mBJ gives a substitutional oxygen impurity at the nitrogen site (site 2 of 4) in monoclinic GaAl3N4 (Pm) (1 out of 16) a total magnetic moment per cell of 1 μ_B and a highest spin moment of any atom of 0.131 μ_B.

rev-vdW-DF2 predicts that a neutral chlorine vacancy in rhombohedral chromium(III) chloride (32-atom host supercell) has a total magnetic moment per cell of 25 μ_B and a highest spin moment of any atom of 3.171 μ_B.

vdW-DF-C09 predicts that a neutral niobium vacancy in monoclinic TaNbO5 (Pm) (28-atom host supercell) (remark: doubtful: the moment doesn't fit the electron count, so bands are partly filled on this k-mesh) has a total magnetic moment per cell of 0.555 μ_B and a highest spin moment of any atom of 0.298 μ_B.

GGA-PBE gives P substituting for O in Ba2LaSbO6 (R-3) (1 in 24) a total magnetic moment per cell of 1 μ_B and a highest spin moment of any atom of 0.337 μ_B.

r2SCAN+rVV10 predicts that a substitutional chlorine impurity at the oxygen site (site 1 of 5) in monoclinic Y2GeSiO7 (Cm) (1 out of 21) has a total magnetic moment per cell of 1 μ_B and a highest spin moment of any atom of 0.301 μ_B.

GGA-PBEsol gives a neutral nitrogen vacancy (next to 3 Al and 1 Sc) in trigonal ScAlN2 (P3m1) (36-atom host supercell) a total magnetic moment per cell of 1 μ_B and a highest spin moment of any atom of 0.095 μ_B.

GGA-PBEsol predicts that a neutral arsenic vacancy in gallium arsenide (GaAs) (32-atom host supercell) (remark: doubtful) has a total magnetic moment per cell of 0.333 μ_B and a highest spin moment of any atom of 0.035 μ_B.

GGA-PBE predicts that a substitutional hafnium impurity at the tantalum site (site 2 of 2) in rhombohedral NaLiTa2O6 (R3) (1 out of 8) (remark: doubtful) has a total magnetic moment per cell of 1 μ_B.

GGA-PBE gives a substitutional niobium impurity at the titanium site in cubic strontium titanate (1 out of 8) (remark: doubtful) a total magnetic moment per cell of 0.013 μ_B and a highest spin moment of any atom of 0.002 μ_B.

GGA-PBE gives a neutral gallium vacancy (site 1 of 3) in tetragonal InGa6AlN8 (P-42m) (32-atom host supercell) a total magnetic moment per cell of 3 μ_B and a highest spin moment of any atom of 0.451 μ_B.

DFT-LDA gives a substitutional nitrogen impurity at the oxygen site in zinc-blende ZnO (dopant: N, 6.25%) (remark: doubtful) a total magnetic moment per cell of 0.005 μ_B and a highest spin moment of any atom of 0.001 μ_B.

GGA-PBE gives a neutral P vacancy (site 2 of 5) in Al6P5As (P3m1) (36-atom cell) (remark: doubtful) a total magnetic moment per cell of 1 μ_B.